First-principles data

We ran RPBE on rescaled r2SCAN geometries on a free-standing 0.63 nm thick (100) film of Cu3Al (Pmmn) (with the a axis shorter than b, 3 atomic layers, 300 K, current along [010]) (remark: not checked against measurements) and found that its ballistic conductance per width (Fermi level shifted by -0.2 eV) is 8.90 G₀/nm, its ballistic conductance per width (Fermi level shifted by -0.1 eV) is 9.02 G₀/nm, its ballistic conductance per width (Fermi level shifted by +0.1 eV) is 8.85 G₀/nm and its ballistic conductance per width (Fermi level shifted by +0.2 eV) is 8.84 G₀/nm.